r2SCAN run on orthorhombic titanium tin oxide TiSnO4 [Pbcn, No. 60] finished: modulus of rigidity (G) = 108 GPa, Young's modulus of elasticity = 276 GPa
r2SCAN+rVV10 run on monoclinic scandium indium sulfide Sc7In3S12 [C2/c, No. 15] finished: calculated direct band gap = 1.54 eV
HSE06 run on monoclinic Ga2TaSbO8 [P2/c, No. 13] finished: calculated direct band gap = 4.77 eV, calculated band gap in the presence of spin-orbit coupling = 4.68 eV
r2SCAN+rVV10 run on monoclinic LaMgSiO4F [C2/c, No. 15] finished: mean atomic volume = 12.0 Å3/atom
r2SCAN run on hexagonal cesium potassium tin phosphide Cs3KSn4P4 [P6_3mc, No. 186] finished: calculated VBM–CBM gap = 0.90 eV
r2SCAN run on triclinic Ba18Bi11O44(PO4) [P1, No. 1] finished: magnetization M = 0.00 μB/atom
r2SCAN run on monoclinic strontium tungsten oxide Sr4WO7 [P2_1, No. 4], (11-1) slab finished: γ_surf = 0.85 J/m2
RPBE run on Heusler Co2FeGe, (110) slab, slab: large finished: H adsorption energy (RPBE) = -0.56 eV, Cl adsorption energy (RPBE) = -1.18 eV, difference in energy of adsorption (H minus Cl) at the GGA-RPBE level = 0.62 eV
r2SCAN run on monoclinic Zn5Te4Se [C2, No. 5] finished: K0 = 52 GPa
HSE06 run on (H3O)8NiSn3Cl24·32H2O [P-1] finished: calculated VBM–CBM gap = 1.62 eV
the study of a defect (r2SCAN+rVV10, along one configuration coordinate) run on β-germanium disulfide [P2_1/c, No. 14], P_S finished: room-temperature linewidth of the acceptor emission band = 0.33 eV, Huang-Rhys factor of the defect = 9.4
r2SCAN+D4 run on H2Si2O3 [P321] finished: magnetization M = 0.00 μB/atom
HSE06 run on InBrF2 [Imma] finished: calculated direct band gap = 1.80 eV
r2SCAN run on cubic Sc3SbS3 [I4_132, No. 214] finished: magnetization M = 0.00 μB/atom
r2SCAN run on monoclinic ditellurium pentoxide [P2_1, No. 4], (001) slab finished: γ_surf = 0.54 J/m2
r2SCAN run on hexagonal Nb-Co-Sn compound NbCo6Sn3 [P6_3/m, No. 176] finished: mean atomic volume = 15.9 Å3/atom
r2SCAN+rVV10 run on rhombohedral SnSb2Te [R3m, No. 160] finished: volumetric mass density = 6.38 g/cm³, formation energy with respect to competing phases = 19 meV atom⁻¹, cohesive energy = 2.99 eV per atom, N(EF) = 0.04 per eV per atom
r2SCAN+rVV10 run on cubic LiAc3GeTe3 [I4_132, No. 214] finished: calculated VBM–CBM gap = 0.45 eV
vdW-DF-cx run on trigonal Ni12GaTe20Cl3 [P-3m1, No. 164] finished: mean atomic volume = 23.5 Å3/atom
r2SCAN+rVV10 run on orthorhombic strontium beryllium antimonide Sr2BeSb2 [Pmmn, No. 59] finished: volumetric mass density = 4.71 g/cm³, formation energy with respect to competing phases = 35 meV atom⁻¹, cohesive energy = 3.56 eV per atom
HSE06 run on monoclinic SrLaZnTaO6 [Pc, No. 7] finished: magnetization M = 0.00 μB/atom
r2SCAN+rVV10 run on Ca9(HTe)(OH)17 [R3m] finished: mean atomic volume = 11.8 Å3/atom
r2SCAN run on L12 FeNi3 [Pm-3m] finished: modulus of rigidity (G) = 105 GPa, Young's modulus of elasticity = 270 GPa
r2SCAN run on YbIr2Ge2 [P4/nmm], (113) surface finished: γ_surf = 1.49 J/m2